DFT results

We ran WC on the (10-10) facet of Pt2 Sc3 [P-3m1, no. 164] (15.7 Å slab) and found that its density of electronic states g(E) within roughly 0.2 eV on either side of the Fermi level is 0.793 states/eV per atom.

When the (10-10) facet of Mn4 Nb1 W1 [P-3m1, no. 164] (8.1 Å slab) is calculated with PET-OMat-S (machine-learned potential), the surface energy per unit area is 2.94 J m-2.

We ran HSE06+D3(BJ) on Sb substituting for Te (site 4 of 4) in TaV3Te8 [P-6m2] (1 in 24) (remark: doubtful) and found that its total magnetic moment per cell is 12.25 μB.

When Nb4 S4 Se3 Te1 [Pm, no. 6] is calculated with HSE06+D3(BJ) (remark: doubtful: it includes the strain energy of another functional's geometry), the E_mix (ref. NbSeS and NbTeS, both R3m) is -5.124 meV/atom.

We ran r2SCAN meta-GGA on a neutral Zr-on-Hf antisite defect (site 2 of 2) in Hf4 N7 Zr3 [C2/m, no. 12] (42-site supercell) and found that its density of electronic states g(E) within roughly 0.4 eV on either side of the Fermi level is 0.312 states/eV per atom.

We ran r2SCAN meta-GGA on Cd3 Hg1 S3 Se1 [Amm2, no. 38] and found that its polycrystalline transverse sound velocity is 1.686 km s⁻¹ and its θD from elastic constants is 190.0 K.

We ran HSE06 hybrid DFT on a F-for-O substitution (4-fold site) in Na2 O6 Si1 Te1 [R3, no. 146] (1/24 substitution) (remark: doubtful: the result may have an error that comes from the set-up or the analysis) and found that its mean dopant–neighbour distance over the 2 closest atoms is 2.004 Å.

When Zr3MoN6 [Cmc21] is calculated with DFT (PBEsol), the mean atomic volume is 12.2 Å3/atom.